Within DFT-r2SCAN, an In atom (bonded to 6 O; 2.59 Å from the defect) at interstitial H (charge +1; as a hydroxyl; nearest metals Ga at 2.3 Å, In at 2.6 Å, Ga at 2.6 Å, Zn at 2.7 Å and Ga at 2.9 Å) in non-crystalline InGaZnO4 (remark: not checked against measurements; a learned potential made the glass; without the cell's charged background, about 0.2 eV higher per unit of positive charge; with the core hole its sign may differ) is found to have an initial-state In 1s binding-energy shift (relative to its element's mean in the defect-free film) of 0.24 eV and an initial-state In 1s binding-energy shift (relative to the same atom without the defect) of 0.26 eV.